Calculated properties

Crystal	Space group	Case	Functional	a [Å]	Average distance from the dopant site to its 12 nearest neighbors [Å]	Relative variation of the volume per atom [%]
Pt7Au	#225	Ag_Pt (next to 12 Pt), site fraction 1/28	GGA-PBEsol	7.880	2.795	0.273